First-principles data

Formula  Case  Functional  Remark  Energy change from the stoichiometric interface (relative to H2 at 0 K, uncorrected) [eV per H added]
shorted FeCAP made of (001)-oriented Pca21 Hf₀.₅Zr₀.₅O₂ and (111)-oriented, titanium-terminated TiN electrodes  8 cation planes thick, ordered alloy, rock-salt TiN strained to fit the film, abrupt single-domain model, polarization counted from cubic fluorite, with 1/2 H added for each outermost cation at its top interface, polarized toward the top interface  r²SCAN+rVV10  not checked against measurements; the reference film became distorted at an interface; includes any change in the interface's reconstruction  -0.65
shorted FeCAP made of (001)-oriented Pca21 ZrO₂ and (111)-oriented, titanium-terminated TiN electrodes  8 cation planes thick, rock-salt TiN strained to fit the film, abrupt single-domain model, polarization counted from cubic fluorite, with 1/2 H added for each outermost cation at its top interface, polarized toward the top interface  PBEsol with a finer k-mesh on r²SCAN+rVV10 geometries  not checked against measurements; includes any change in the interface's reconstruction  -0.99
ferroelectric orthorhombic (Pca2_1) Hf₀.₅Zr₀.₅O₂(001) sandwiched between short-circuited Si-terminated CoSi₂(001) electrodes  8 cation planes thick, ordered alloy, fluorite-type CoSi2 strained to fit the film, abrupt single-domain model, polarization counted from cubic fluorite, with 1/2 H added for each outermost cation at its top interface, polarized away from the top interface  PBEsol with a finer k-mesh on r²SCAN+rVV10 geometries  not checked against measurements; the electrode is strained by up to 5.1%; includes any change in the interface's reconstruction  -0.45